First-principles data

ordered KTa₀.₂₅Nb₀.₇₅S₃ in R3m by MS2 (remark: doubtful: the cell and its end members may not have kept one structure) -> mixing energy relative to KNbS₃ and KTaS₃ in the R3m structure -0.211 meV atom⁻¹